tetragonal Cs2CeSe2I2 (I4/mmm) by r²SCAN+rVV10 => enthalpy of formation -1.74 eV/atom
orthorhombic Ag5Zn6Ga (Immm) by r²SCAN => avg. Bader charge (Ag) -0.27 e, avg. Bader charge (Zn) 0.24 e, avg. Bader charge (Ga) -0.08 e
rhombohedral Sc4IrAu2Zn (R-3m), Mössbauer hyperfine parameters of 193Ir by r²SCAN => isomer shift (IS) at the Ir site relative to Ir metal 2.10 mm/s
orthorhombic La4PdAu3 (Pmm2) by r²SCAN => enthalpy of formation -0.88 eV/atom
orthorhombic Mg2Ga6Sn (Imm2) by r²SCAN => CIELAB lightness L* 89, a* 0.00, color parameter b* 0.00, CIE 1976 a,b chroma 1
monoclinic Sr2Co(SeO3)2Cl2 (P21/c) by r²SCAN+U => magnitude of e²qQ/h at the Co site 84.9 MHz, highest pure quadrupole resonance frequency of cobalt 16.3 MHz, EFG tensor eigenvalue Vzz for Se -35.4 ×10²¹ V/m², EFG asymmetry parameter η at the Se site 0.11, EFG tensor eigenvalue Vzz for Cl 6.58 ×10²¹ V/m², EFG asymmetry parameter η at the Cl site 0.65
rhombohedral Pb4Eu3BiO14 (R-3m) by r²SCAN => ab-plane hole mass 3.9 m_0, hole effective mass along [001] 0.93 m_0
C15H19N (P-1) by r²SCAN+rVV10 => hole effective mass at 3 degrees from the crystallographic a direction 2.3 m_0, effective mass of holes at an angle of 9° to [011] 39 m_0
tetragonal CoPd5Cu2 (I4/mmm) by r²SCAN => avg. Bader charge (Co) 0.54 e, avg. Bader charge (Pd) -0.21 e, avg. Bader charge (Cu) 0.26 e
monoclinic La2RuCu2 (C2/m) by r²SCAN => optical absorption per unit volume of a small spherical particle in water between 400 and 700 nm 15 μm²/μm³, optical absorption per unit volume of a small spherical particle in water between 700 and 1350 nm 4.4 μm²/μm³
monoclinic Hf2CuGe (P21/m) by r²SCAN => ⟨V_Bader⟩(Hf) 15.4 Å^3, ⟨V_Bader⟩(Cu) 18.1 Å^3, ⟨V_Bader⟩(Ge) 21.7 Å^3
orthorhombic SrMgAu2Ge (Imm2) by r²SCAN => EFG tensor eigenvalue Vzz for Sr 3.40 ×10²¹ V/m², EFG asymmetry parameter η at the Sr site 0.04, magnitude of e²qQ/h at the Sr site 25.1 MHz, highest pure quadrupole resonance frequency of strontium 4.18 MHz, EFG tensor eigenvalue Vzz for Mg 0.41 ×10²¹ V/m², EFG asymmetry parameter η at the Mg site 0.70
SrPS4 (P-1) by r²SCAN+rVV10 => atomic volume 24.8 Å^3/atom
Ni(H2PO4)2·2H2O (P21/c) by r²SCAN+U+rVV10 => hydrostatic pressure coefficient of the energy gap 33.0 meV/GPa, calculated volumetric deformation potential of the energy gap -1.68 eV, calculated direct-gap volume deformation potential aV -1.69 eV, relative change in magnetic moment per unit volumetric strain, (dM/M)/(dV/V) -0.02, bulk modulus of elasticity 51.1 GPa
tetragonal Hf9TiIn2 (P4/mmm) by r²SCAN => EFG tensor eigenvalue Vzz for Ti -2.64 ×10²¹ V/m², EFG asymmetry parameter η at the Ti site 0.00, magnitude of e²qQ/h at the Ti site 15.7 MHz, highest pure quadrupole resonance frequency of titanium 3.37 MHz, EFG tensor eigenvalue Vzz for In 2.62 ×10²¹ V/m², EFG asymmetry parameter η at the In site 0.00
orthorhombic Sc2Ga3Al (Fmmm) by r²SCAN => g(EF) 0.36 per eV per atom
orthorhombic VFe2AlB4 (Pmmm) by r²SCAN => dNN(B–B) 1.73 angstrom, nearest-neighbour bond length d(Fe–B) 2.12 angstrom, nearest-neighbour bond length d(Al–B) 2.22 angstrom, nearest-neighbour bond length d(V–B) 2.25 angstrom
tetragonal silver hexafluorotantalate (P42/mcm) by r²SCAN => hydrostatic pressure coefficient of the energy gap -47.4 meV/GPa, calculated volumetric deformation potential of the energy gap 1.92 eV, calculated direct-gap volume deformation potential aV 1.89 eV, bulk modulus of elasticity 40.5 GPa
tetragonal La4AgAl (P4/mmm) by r²SCAN => enthalpy of formation -0.22 eV/atom
tetragonal Hf2RuGa2 (P4/mbm) by r²SCAN => abs(m_spin) on Ru (SOC) 0.34 μB, net spin magnetic moment including spin–orbit interaction 0.23 μB per formula unit
tetragonal HfTaSi (I4/mmm) by r²SCAN (remark: metallic, and in good metals electrons carry most of the heat) => bulk modulus divided by modulus of rigidity 2.33, longitudinal elastic wave velocity (vl) 4.74 km s⁻¹, transverse sound velocity 2.47 km s⁻¹, average acoustic velocity 2.77 km s⁻¹, θ_Debye 316 K, minimum lattice thermal conductivity 0.79 W/m·K
monoclinic TaRh2Te6 (C2/m) by r²SCAN+rVV10 => calculated band-gap energy (incl. SOC) 0.00 eV
triclinic Ti11O18 (P1) by r²SCAN+U => effective valence band density of states (300 K) 8.1e+20 per cm³, E(VB) − E(VB−1) in the spin channel of the valence-band maximum 0.06 eV, energy distance to the opposite-spin VBM 0.04 eV
K3NaPu2O6 (C2/c) by r²SCAN => net magnetic moment μ 0.67 μB per atom
KAg(NO3)2 (P21/c) by r²SCAN => splitting of the top two valence bands 0.00 eV
YSc2IrO8 (Cmmm), 193Ir Mössbauer spectrum by r²SCAN => isomer shift (IS) at the Ir site relative to Ir metal 1.40 mm/s
Pt2Al3 (P-3m1) by r²SCAN => elastic constant C11 271 GPa, elastic constant C12 117 GPa, elastic constant C13 108 GPa, elastic constant C33 316 GPa, elastic constant C44 88.8 GPa, elastic constant C14 -9.6 GPa
monoclinic Fr2MnVS4 (C2/c) by r²SCAN+rVV10 => energy above the ground-state hull 14 meV per atom, volumetric mass density 4.62 g cm⁻³, heat of formation with spin-orbit effects included -1.319 eV/atom
rhombohedral Nb2Co3Ga2 (R3m) by r²SCAN => net magnetic moment μ 0.13 μB per atom
monoclinic ErScO2Se (P21/m) by r²SCAN => electron band mass 0.82 m_0
monoclinic AuGeSiP3 (Cm) by r²SCAN => optical absorption per unit volume of a small spherical particle in water between 400 and 700 nm 6.0 μm²/μm³, optical absorption per unit volume of a small spherical particle in water between 700 and 1350 nm 1.4 μm²/μm³
tetragonal CuAu6Sn (P4/mmm) by r²SCAN => elastic constant C11 143 GPa, elastic constant C12 125 GPa, elastic constant C13 126 GPa, elastic constant C33 131 GPa, elastic constant C44 7.8 GPa, elastic constant C66 7.2 GPa